Crystal  Symmetry  Method  Result
hexagonal Zn$_6$Gd$_2$Ge$_3$  #189  DFT (r2SCAN)  interband contribution to ε$_2$ at 0.5 eV 11; interband contribution to ε$_2$ at 0.75 eV 17; interband contribution to ε$_2$ at 1 eV 24; interband contribution to ε$_2$ at 1.25 eV 22; interband contribution to ε$_2$ at 1.5 eV 28; interband contribution to ε$_2$ at 2 eV 34
hexagonal Nb$_2$MgC  #194  DFT (r2SCAN)  interband contribution to ε$_2$ at 0.5 eV 75; interband contribution to ε$_2$ at 0.75 eV 53; interband contribution to ε$_2$ at 1 eV 36; interband contribution to ε$_2$ at 1.25 eV 27; interband contribution to ε$_2$ at 1.5 eV 26; interband contribution to ε$_2$ at 2 eV 17
rhombohedral Al$_4$Ir$_2$NiCa  #166  DFT (r2SCAN)  interband contribution to ε$_2$ at 3 eV 7.0; interband contribution to ε$_2$ at 5 eV 5.3
Ti4GaC2  Cmcm  DFT (r2SCAN)  interband contribution to ε$_2$ at 0.5 eV 40; interband contribution to ε$_2$ at 0.75 eV 30; interband contribution to ε$_2$ at 1 eV 22; interband contribution to ε$_2$ at 1.25 eV 18; interband contribution to ε$_2$ at 1.5 eV 18; interband contribution to ε$_2$ at 2 eV 17
triclinic Pt$_6$BaB$_3$  #1  DFT (r2SCAN)  interband contribution to ε$_2$ at 0.5 eV 45; interband contribution to ε$_2$ at 0.75 eV 33; interband contribution to ε$_2$ at 1 eV 31; interband contribution to ε$_2$ at 1.25 eV 27; interband contribution to ε$_2$ at 1.5 eV 24; interband contribution to ε$_2$ at 2 eV 18
tetragonal AgRh$_4$Mg$_5$  #123  DFT (r2SCAN)  interband contribution to ε$_2$ at 3 eV 7.2; interband contribution to ε$_2$ at 5 eV 4.6
Hf2ZnN  Cmcm  DFT (r2SCAN)  interband contribution to ε$_2$ at 0.5 eV 29; interband contribution to ε$_2$ at 0.75 eV 35; interband contribution to ε$_2$ at 1 eV 33; interband contribution to ε$_2$ at 1.25 eV 27; interband contribution to ε$_2$ at 1.5 eV 21; interband contribution to ε$_2$ at 2 eV 22
hexagonal AlGa$_4$Mg  #191  DFT (r2SCAN)  interband contribution to ε$_2$ at 3 eV 7.8; interband contribution to ε$_2$ at 5 eV 1.5
tetragonal Al$_3$CuRh$_2$  #123  DFT (r2SCAN)  interband contribution to ε$_2$ at 3 eV 9.9; interband contribution to ε$_2$ at 5 eV 6.7
rhombohedral BiMg$_2$Se  #166  DFT (r2SCAN)  interband contribution to ε$_2$ at 0.5 eV 0.48; interband contribution to ε$_2$ at 0.75 eV 0.50; interband contribution to ε$_2$ at 1 eV 0.49; interband contribution to ε$_2$ at 1.25 eV 0.92; interband contribution to ε$_2$ at 1.5 eV 5.7; interband contribution to ε$_2$ at 2 eV 7.1
tetragonal Ni$_9$Cr$_2$Nb  #123  DFT (r2SCAN)  interband contribution to ε$_2$ at 3 eV 21; interband contribution to ε$_2$ at 5 eV 7.5
orthorhombic Al$_2$MgSr$_2$  #71  DFT (r2SCAN)  interband contribution to ε$_2$ at 3 eV 6.8; interband contribution to ε$_2$ at 5 eV 3.3
hexagonal Al$_9$FeMg$_3$Si$_5$  #189  DFT (r2SCAN)  interband contribution to ε$_2$ at 3 eV 38; interband contribution to ε$_2$ at 5 eV 6.5
Sc2PdPt3Si4  P-4m2  DFT (r2SCAN)  interband contribution to ε$_2$ at 0.5 eV 52; interband contribution to ε$_2$ at 0.75 eV 21; interband contribution to ε$_2$ at 1 eV 17; interband contribution to ε$_2$ at 1.25 eV 19; interband contribution to ε$_2$ at 1.5 eV 18; interband contribution to ε$_2$ at 2 eV 13
hexagonal Ni$_9$BaP$_5$  #194  DFT (r2SCAN)  interband contribution to ε$_2$ at 0.5 eV 52; interband contribution to ε$_2$ at 0.75 eV 31; interband contribution to ε$_2$ at 1 eV 23; interband contribution to ε$_2$ at 1.25 eV 20; interband contribution to ε$_2$ at 1.5 eV 23; interband contribution to ε$_2$ at 2 eV 20
TaFeIrZn  F-43m  DFT (r2SCAN)  interband contribution to ε$_2$ at 0.5 eV 79; interband contribution to ε$_2$ at 0.75 eV 48; interband contribution to ε$_2$ at 1 eV 32; interband contribution to ε$_2$ at 1.25 eV 24; interband contribution to ε$_2$ at 1.5 eV 22; interband contribution to ε$_2$ at 2 eV 17
NbBe2  Fd-3m  DFT (r2SCAN)  interband contribution to ε$_2$ at 3 eV 16; interband contribution to ε$_2$ at 5 eV 8.7
cubic ZnIr$_7$  #225  DFT (r2SCAN)  interband contribution to ε$_2$ at 3 eV 13; interband contribution to ε$_2$ at 5 eV 8.5
trigonal Pd$_4$Mg$_3$Sc$_2$  #164  DFT (r2SCAN)  interband contribution to ε$_2$ at 3 eV 9.1; interband contribution to ε$_2$ at 5 eV 6.4
orthorhombic Sn$_2$Pd$_5$  #66  DFT (r2SCAN)  interband contribution to ε$_2$ at 3 eV 9.8; interband contribution to ε$_2$ at 5 eV 5.9
rhombohedral Y$_8$P$_3$NSe$_4$  #166  DFT (r2SCAN)  interband contribution to ε$_2$ at 3 eV 4.9; interband contribution to ε$_2$ at 5 eV 7.9
hexagonal Fe$_3$Nb$_7$B$_8$  #191  DFT (r2SCAN)  interband contribution to ε$_2$ at 3 eV 18; interband contribution to ε$_2$ at 5 eV 12
orthorhombic Zn$_2$AuAgCu  #63  DFT (r2SCAN)  interband contribution to ε$_2$ at 3 eV 8.3; interband contribution to ε$_2$ at 5 eV 4.4
cubic Li$_{15}$Si$_4$  #220  DFT (r2SCAN)  interband contribution to ε$_2$ at 3 eV 9.6; interband contribution to ε$_2$ at 5 eV 5.8